{"compound": "Ge(100)-(2×1) slab with one OH at the same end of every dimer in a row and one H at the opposite end", "system": "Cl atom (in Cl5Si2; bonded to Si; one of 5 alike) of the adsorbed product of the step O-H* + Si2Cl6 → O-Si(SiCl3)Cl2* + HCl (SiCl3 = trichlorosilyl), surface concentration Γ = 0.78 nm⁻²", "method": "PBEsol ΔSCF on r2SCAN+rVV10 geometries", "remark": "its lab check passed, but had no case like this; the product may have lower forms", "Cl 2p3/2 core ionization energy (relative to the vacuum level of the surface with no adsorbate, calibrated using one experimental peak) [eV]": 205.23}
{"compound": "O on N's site with added H near the interface of pseudomorphic Al0.25Ga0.75N on GaN(0001)", "system": "3.4 Å into the Al0.25Ga0.75N from interface 1, the Ga face, (0001), of GaN against Al0.25Ga0.75N", "method": "r2SCAN meta-GGA", "remark": "one site in one model; its depth differs with its charge; the same calculation in HSE06 missed its lab check", "+2/0 trap level above the GaN valence band edge [eV]": 1.84}
{"compound": "hydroxylated (-111) surface of monoclinic HfO2, bearing 2.3 terminal and 2.3 bridging OH groups per square nanometre", "system": "reaction Ru(dmbd)(CO)3 → Ru(dmbd)(CO)2* + CO (neutral ligand's displacement; dmbd = 2,3-dimethylbutadiene), 1.31 nm² surface cell", "method": "RPBE//r2SCAN+rVV10", "remark": "not checked against measurements; the barrier may be largely the molecule's release from another site", "transition-state energy relative to the adsorbed state [eV]": 1.51, "ΔE‡ measured from the infinitely separated reactants [eV]": 2.07, "barrier for the back reaction of the adsorbed products [eV]": 0.33, "overall energy barrier including desorption (largest rise from any state to a later one) [eV]": 2.07}
{"compound": "polar o-phase (Pca21) Hf0.5Zr0.5O2 (001) layer between two grounded Ir (001) contacts", "system": "8-cation-layer film, cation-ordered, fcc Ir electrodes strained to the film's lattice, monodomain, sharp interfaces, polarization referenced to the cubic fluorite phase", "method": "r2SCAN+rVV10", "remark": "the same calculation in HSE06 missed its lab check; the electrode is strained by up to 7.4%; an electrode reconstructed", "conduction-band offset from the electrode Fermi level (P away from the interface) [eV]": 2.16, "n-type Schottky barrier with polarisation pointing towards the interface [eV]": 2.99, "hole injection barrier at the electrode from which the polarization points away [eV]": 2.45, "Schottky barrier for holes ΦBp (P toward the contact) [eV]": 1.62}
{"compound": "V2AlC", "space_group": "P63/mmc", "system": "Cl trapped at a vacancy of C, Cl next to 6 V", "method": "r2SCAN meta-GGA", "remark": "not checked against measurements", "binding energy of interstitial chlorine to the vacancy excluding ZPE (positive for attraction) [eV]": 2.11, "ZPE-corrected binding energy of interstitial chlorine to the vacancy (positive for attraction) [eV]": 2.09}
{"compound": "clean β-Si3N4(0001) slab", "system": "F atom (bonded to N; one of 3 alike) of intact adsorbed NF3, surface concentration Γ = 0.67 nm⁻²", "method": "r2SCAN+rVV10", "remark": "the surface is metastable, as it has a lower form; at best metastable, as a reacted form is lower", "r(F-N) [angstrom]": 1.34, "height z (z = 0 at the top heavy atom of the adsorbate-free surface) [angstrom]": 1.8}
{"compound": "second transition state in the aqueous oxidation of the Si-P bond of SiH2(OH)-PH2 (a cluster model of phosphorus-doped silicon) by H2SO5", "system": "3 further explicit waters, etchant at 1 mol/L, its parts already together, multistep oxidation; at this point: 2 H transfers", "method": "B3LYP-D4/C-PCM", "distance between the central Si and the leaving P [angstrom]": 2.316, "imaginary frequency magnitude [1/cm]": 742}
{"compound": "Al(C2H5)2(a) → Al(C2H5)(a) + C2H5(a) at the Al-terminated Ni2Al3(10-11) surface", "method": "rev-vdW-DF2", "remark": "this method missed its lab check; the saddle has no imaginary mode on a rigid slab", "forward activation barrier from the adsorbed reactant [eV]": 0.02}
{"compound": "amorphous In-Zn oxide (In:Zn = 1:3)", "system": "O atom (bonded to 1 In and 3 Zn at 1.93 to 2.26 Å), defect-free, quenched sample 5", "method": "LAK on r2SCAN geometries", "remark": "such values missed their lab check; a learned potential made the glass", "¹⁷O NMR quadrupolar coupling parameter C_Q [MHz]": -1.96}
{"compound": "pristine (0001) surface of hexagonal La2O3", "system": "ordered monolayer of the sulfonic acid C8H18O3S (R-SO3H → RSO3* + H*, R = octyl, H* on a surface anion), 3.74 molecules/nm², 2 per cell", "method": "BEEF-vdW on rev-vdW-DF2 geometries", "remark": "not checked against measurements; includes a rearrangement of the surface", "reaction energy per molecule relative to the uncoated surface and gas-phase molecules (negative = favorable) [eV]": -2.72}
{"compound": "zinc-blende CdTe", "space_group": "F-43m", "system": "Ge_Cd center, overall spin moment 0 μB when the defect charge is +2, 1 μB when it is +1", "method": "HSE06 hybrid DFT", "remark": "such energies were too low in their lab check", "vertical photoluminescence energy for electron capture at charge +2 [eV]": 0.59, "vertical photoionisation energy for electron release from charge state +1 [eV]": 1.35, "vertical photoluminescence energy for hole capture at charge +1 [eV]": 0.16, "vertical optical transition energy for hole ionization at q = +2 [eV]": 0.92}
{"compound": "homogeneous gas-phase silylation step Ti(CH3)Cl3 + SiH2Cl2 → Ti(SiHCl2)(CH3)Cl2 + HCl", "method": "transition-state theory with Eckart tunneling on ωB97M-V//ωB97X-D3(BJ)", "remark": "not checked against measurements", "base-10 logarithm of the limiting high-pressure rate constant k∞ in cm³ molecule⁻¹ s⁻¹ at 100 °C": -42.0, "base-10 logarithm of the limiting high-pressure rate constant k∞ in cm³ molecule⁻¹ s⁻¹ at 200 °C": -36.3, "base-10 logarithm of the limiting high-pressure rate constant k∞ in cm³ molecule⁻¹ s⁻¹ at 300 °C": -32.6, "base-10 logarithm of the limiting high-pressure rate constant k∞ in cm³ molecule⁻¹ s⁻¹ at 400 °C": -29.9}
{"compound": "amorphous InGaZnO4 with a low mass density of 5.24 g cm⁻³", "system": "O atom (neighbours Ga at 1.96 Å (which has 5 O), In at 2.08 Å (5 O), In at 2.14 Å (4 O); 3.33 Å from the defect) at an O vacancy holding one H (charge 0; as H on metal; the missing O was bonded to 2 In and 1 Ga; nearest metals Ga at 2.0 Å, In at 2.3 Å, In at 2.9 Å, Ga at 3.0 Å and In at 3.5 Å)", "method": "LAK on r2SCAN geometries", "remark": "not checked against measurements; a learned potential made the glass; it may ionize in a larger cell; this form is never the stable one in HSE06", "Fermi contact coupling A_iso of ¹⁷O [MHz]": -50.5, "oxygen-17 principal hyperfine parameter A of smallest magnitude [MHz]": -39.6, "¹⁷O HFC tensor principal value of intermediate magnitude [MHz]": -40.2, "principal ¹⁷O HFCC (largest in magnitude) [MHz]": -71.9}
{"compound": "GaMe3 adsorbed on fluorinated wurtzite ZnO(0001), with 5.6 bridging F per nm²", "system": "undissociated, 0.92 molecules/nm²", "method": "RPBE-D3//r2SCAN+rVV10", "remark": "not checked against measurements; the slab has an unscreened polarization field", "adsorption energy, defined as E(adsorbate/surface) − E(surface) − E(free adsorbate) [eV]": -1.17}
{"compound": "the first transition state in the aqueous oxidation of the Zn-Se bond of Zn(OH)(H2O)2-SeH (a cluster model of ZnSe) by H2O2", "system": "3 further explicit waters, etchant at 1 mol/L, multistep oxidation; at this point: Zn-O forms", "method": "ωB97M-V/SMD//B3LYP-D4", "Wiberg bond index (WBI) for the Zn-Se bond to the departing group": 0.42, "intrinsic atomic orbital (IAO) charge on the Zn center [e]": 1.45, "partial charge on the leaving selenium from intrinsic atomic orbital analysis [e]": -0.71}
{"compound": "amorphous In-Ga-Zn-O (In:Ga:Zn = 1:1:2)", "system": "O atom (neighbours Zn at 1.90 Å (which has 4 O), Zn at 2.04 Å (4 O), In at 2.14 Å (5 O), In at 2.39 Å (6 O)), defect-free, melt-quenched sample 8", "method": "r2SCAN ΔSCF", "remark": "not checked against measurements; a learned potential made the glass", "O 1s binding energy relative to the average for oxygen in the defect-free film [eV]": -0.03}
{"compound": "amorphous phase of GeSe", "system": "one H2O molecule", "method": "PBE0-D3(BJ) on r2SCAN+rVV10 geometries", "remark": "not checked against measurements; a learned potential made the glass; in some cells a lower path may be missing, or what the saddle joins is unconfirmed, or the barrier is only a lower bound for its path", "median percolation barrier for permeation through 5 glass cells, each measured from the free gas [eV]": 0.71, "median diffusion activation energy ED (5 cells, maximum along the most favourable pathway through the glass, measured from the most stable site) [eV]": 1.20}
{"compound": "gaseous zirconium tetrachloride (ZrCl4)", "system": "Cl atom (bonded to Zr; one of 4 alike), isolated, in vacuum", "method": "all-electron r2SCAN ΔSCF on r2SCAN+rVV10 geometries", "remark": "its lab check passed, but lacked some of these elements", "Cl 2p3/2 BE shift (reference: Cl attached to H in HCl vapor) [eV]": -1.36}
{"compound": "amorphous oxide of Ga and Zn in the atomic ratio 1:5", "system": "Zn atom (bonded to 4 O; 2.71 Å from the defect) at an O vacancy (charge +2; the missing O was bonded to 5 Zn; nearest metals Zn at 2.3 Å, Zn at 2.3 Å, Zn at 2.4 Å, Zn at 2.6 Å and Zn at 2.7 Å)", "method": "r2SCAN meta-GGA", "remark": "not checked against measurements; a learned potential made the glass; includes a lasting rearrangement of the glass; without the cell's charged background, about 0.2 eV higher per unit of positive charge; with the core hole its sign may differ", "initial-state ΔBE(Zn 1s) vs. the Zn mean in the defect-free film [eV]": 0.69, "initial-state ΔBE(Zn 1s) vs. the same atom without the defect [eV]": 0.28}
{"compound": "freestanding (111) film of cubic-phase CeO2 (fluorite, space group Fm-3m) with a thickness of 5 cation layers", "system": "each face with 2 extra O in peroxide form per 51 Å² surface cell", "method": "one-shot HSE06 on r2SCAN+rVV10 orbitals and geometries", "remark": "not checked against measurements", "surface formation energy (mean of both faces, relative to the crystal and free O2 at 0 K) [J m⁻²]": 1.14, "energy relative to bulk cubic fluorite (Fm-3m) and free O2 at 0 K [meV per cation]": 362.7, "adsorption energy per O atom as peroxide, relative to the bare film and O2 (negative if favorable) [eV]": 0.535, "ΔIP vs. bare film (bulk VBM reference, mean of both surfaces) [eV]": 0.81}
{"compound": "diamond cubic Si", "space_group": "Fd-3m", "system": "Cl_i-Sn_Si pair, overall spin moment 0 μB when the defect charge is +1, 1 μB when it is 0", "method": "DD-r2SCAN", "remark": "the pair isn't bound at some charges; such values missed their lab check", "vertical photoionisation energy for electron release from charge state 0 [eV]": 0.24, "vertical photoluminescence energy for hole capture at charge 0 [eV]": 0.90}
{"compound": "reaction ZrHCpCl2* → ZrCpCl2* + H* on Al-terminated D023-ZrAl3(110)", "method": "r2SCAN+rVV10//rev-vdW-DF2", "remark": "the same calculation in rev-vdW-DF2 missed its lab check", "forward activation barrier from the adsorbed reactant [eV]": 0.48}
{"compound": "F_i defect in amorphous In-Ga-Zn oxide, cation ratio In:Ga:Zn = 2:3:1", "system": "Q = -1, fluoride ion, CN = 2, r(Ga–F) = 1.99/1.99 Å", "method": "r2SCAN meta-GGA", "remark": "a learned potential made the glass", "highest harmonic wavenumber of the defect with the host atoms frozen [1/cm]": 387, "Bader charge on that F atom [e]": -0.79}
{"compound": "InP", "space_group": "F-43m", "system": "Cu on In's site at the perfect screw dislocation, Burgers vector 1/2⟨110⟩, line along ⟨110⟩, core structure: glide set, reconstructed with a double period, one defect per 16.7 Å of line", "method": "HSE06 on r2SCAN geometries", "remark": "not checked against measurements", "ground-state charge of the core-segregated defect with EF at the middle of the band gap [e]": 0.00, "ground-state charge of the defect in bulk material away from the dislocation, EF at the middle of the band gap [e]": -2, "ε(0/-1) − E_VBM in the bulk [eV]": 0.21, "ε(-1/-2) − E_VBM in the bulk [eV]": 0.65}
{"compound": "the reaction Ti(CH3)Cl3* → Ti(CH3)Cl2* + Cl* on Al-terminated γ-TiAl(110) precovered with 6.6 C2H5 per nm²", "system": "1.37 nm² cell", "method": "r2SCAN+rVV10//rev-vdW-DF2", "remark": "the same calculation in rev-vdW-DF2 missed its lab check on clean surfaces' barriers; the surface itself rearranges; an adsorbed state may be short-lived; the barrier may be far too high, as the path may not begin at the reactant's lowest pose; the layer rearranges into a higher form than its reference, and a lower one may exist; may include a further rebuilding of the surface; the barrier may be far too high, as the top wasn't joined to the reactant; no saddle, as the path falls straight to the products; the slab's lower magnetic state isn't used", "maximum energy along the proposed reaction path, relative to the adsorbed reactant [eV]": 1.53}
{"compound": "polar orthorhombic Hf0.5Zr0.5O2 with Sn substituting for 6.25% of the cations", "system": "(001) film under +2% biaxial strain, one quasirandom Hf15Zr15Sn2O64 supercell, lowest of the unconstrained polarization-reversal paths found, 32 f.u. reversed", "method": "HSE06 on r2SCAN+rVV10 geometries", "remark": "not checked against measurements; the path passes a structure below both polar states; its saddle is one of uniform reversal", "barrier height for polarization switching [meV per formula unit]": 1.8}
{"compound": "amorphous oxide of In and Ga in the atomic ratio 1:2", "system": "O atom (bonded to 1 In and 3 Ga; 3.73 Å from the defect) at an O vacancy (charge 0; the missing O was bonded to 3 In and 1 Ga; nearest metals Ga at 1.8 Å, In at 2.0 Å, In at 2.0 Å, In at 2.8 Å and In at 3.6 Å)", "method": "r2SCAN meta-GGA", "remark": "such values missed their lab check; a learned potential made the glass", "¹⁷O NMR quadrupolar coupling parameter C_Q [MHz]": -2.18, "asymmetry ηQ of the quadrupole coupling tensor": 0.55}
{"compound": "Ta4N5", "space_group": "I4/m", "system": "H trapped at a vacancy of N, energetically preferred N site, 5 Ta in the coordination shell of H", "method": "r2SCAN meta-GGA", "remark": "rough, from a coarse k-mesh", "trace of the relaxation volume tensor [Å3]": 0.2}
{"compound": "interstitial H near the interface of HfO2/SiO2 on Si0.75Ge0.25(001) strained to Si", "system": "3.7 Å into the Si0.75Ge0.25 from interface 1, the upper (001) face of Si0.75Ge0.25 against SiO2, bonded to 2 Si at charge +1, bonded to 1 Si at charge -1", "method": "r2SCAN meta-GGA", "remark": "one site in one model; shallow levels aren't counted", "stable defect charge at EF − EV = 0, with EV that of Si0.75Ge0.25 [e]": 1, "stable charge state at the CBM of Si0.75Ge0.25 [e]": -1}
{"compound": "MoP", "space_group": "P-6m2", "system": "free-standing 0.65 nm thick (11-20) film, 4 atomic layers, with 5.6 H atoms/nm² adsorbed in an ordered layer on the top face, 300 K, current along [1-100]", "method": "RPBE on rescaled r2SCAN geometries", "remark": "not checked against measurements; functionals differ widely on its moments", "Sharvin conductance per unit width [G₀/nm]": 2.94, "ballistic conductance per unit cross-sectional area [×10¹⁵ S/m²]": 0.350, "(G_bal/A)/(G_bal/A)_bulk": 0.586, "conductivity relative to bulk at the same constant relaxation time": 0.216, "majority-spin ballistic conductance fraction G_maj/(G_maj + G_min) [%]": 49, "ballistic conductance normalised by that of the bare film for the same transport direction": 0.967}
{"compound": "WSi2", "space_group": "I4/mmm", "system": "He trapped at a vacancy of Si", "method": "PBEsol on rescaled r2SCAN geometries", "remark": "not checked against measurements", "log₁₀(N_vac/N_host) for a trapped He fraction of 0.5 at T = 100 °C": -48.7, "log₁₀(N_vac/N_host) for a trapped He fraction of 0.5 at T = 400 °C": -27.2, "log₁₀(N_vac/N_host) for a trapped He fraction of 0.5 at T = 800 °C": -17.3}
{"compound": "ferroelectric Pca2_1 Hf0.5Zr0.5O2(001) film sandwiched between Cr(110) electrodes under short-circuit conditions", "system": "8 cation planes thick, ordered alloy, bcc Cr strained to fit the film, abrupt single-domain model, polarization counted from cubic fluorite, polarized from bottom to top, with one O moved from the film's outermost layer into the electrode at the top interface, one per 79 Å², neutral cell", "method": "r2SCAN+rVV10", "remark": "not checked against measurements; the electrode is strained by up to 5.4%", "nearest Zr-to-vacancy distance (relaxed) [angstrom]": 2.08, "nearest O-to-vacancy distance (relaxed) [angstrom]": 2.58, "nearest Hf-to-vacancy distance (relaxed) [angstrom]": 2.01, "nearest Cr-to-vacancy distance (relaxed) [angstrom]": 1.99, "post-relaxation distance between the moved O and the closest Cr [angstrom]": 1.87}